Crystal	Space group	Case	measured	Functional	Result
CuHP2O6	R32	-	-	PBE+D3(BJ)	E_form -1.01 eV/atom
ordered GaP0.5As0.5	P3m1, trigonal	-	GaP0.5As0.5 (alloy, F-43m): smallest direct gap = 2.04 eV (polycrystal, 1e+17 carriers per cm³, 300 K, electroreflectance)	GW (G0W0@PBEsol)	calculated minimum direct band gap 1.752 eV
cubic PbVO3	-	spins alternating (110) planes	-	r2SCAN	near-Fermi-level density of states (DOS, window half-width ≈ 0.4 eV) 0.401 states/eV per atom; max. atomic spin moment m_s 0.652 μ_B
TaWCo6	P-6m2, hexagonal	-1% biaxial strain in the (10-10) plane	-	MACE-MPA-0 (machine-learned potential)	total energy per atom referenced to zero strain 3.397 meV per atom; avg. in-plane stress (+ = tension) -4.640 GPa
HfSnS2Se2	Pm, monoclinic	+2.4% biaxial strain in the (100) plane, other dimensions held	-	PBE+D3(BJ)	total energy per atom referenced to zero strain 10.59 meV per atom; avg. in-plane stress (+ = tension) 2.769 GPa
ordered IrGe0.5Si0.5	P21, monoclinic	+1.5% biaxial strain in the (001) plane	-	PBE	total energy per atom referenced to zero strain 5.282 meV per atom; avg. in-plane stress (+ = tension) 4.017 GPa
ordered YAl0.5In0.5N2	R3m, rhombohedral	-	-	LAK	effective mass of electrons 0.43 m_e
ZnSnO3	C2/m	+1.6% biaxial strain in the (100) plane, other dimensions held	-	rigid-ion Morse (force field)	total energy per atom referenced to zero strain 6.569 meV per atom; avg. in-plane stress (+ = tension) 5.215 GPa
CaZrP2	R-3m, rhombohedral	-	-	MACE-MPA-0 (machine-learned potential)	lowest zone-center optical phonon frequency (negative if imaginary) 135.1 cm^-1
ordered PbHf0.5Ti0.5O3	P4/mmm, tetragonal	-	-	PBE+U	calculated energy gap 2.02 eV
SnPbGe2	P-4m2, tetragonal	-	-	MACE-MPA-0 (machine-learned potential)	stiffness matrix element C44 19.22 GPa; Voigt-Reuss-Hill Poisson ratio ν_VRH 0.321; longitudinal sound velocity v_l (polycrystalline) 2.950 km/s; transverse elastic wave velocity in the polycrystal 1.514 km/s; elastic Debye temperature θ_D 161.9 K
NiFe2Cr2O8	Cmce	-	-	PBE+U	magnetic moment per atom 0.61 μ_B/atom
W2MoTe6	P3m1, trigonal	-	-	r²SCAN+rVV10	m_h* (harmonic average over directions) 1.307 m_e
ordered Sn1.5Ge0.5C	P3m1, trigonal	-3.6% biaxial strain in the (0001) plane, other dimensions held	-	PET-MAD-S 1.6 (machine-learned potential)	total energy per atom referenced to zero strain 35.25 meV per atom; avg. in-plane stress (+ = tension) -8.691 GPa
HfZrTiO6	P3m1, trigonal	-	-	PBE	E_form -3.20 eV/atom
Ta2Nb3VN6	P3m1, trigonal	+3% uniaxial strain along [1-100]	-	rSCAN	calculated energy gap 0.00 eV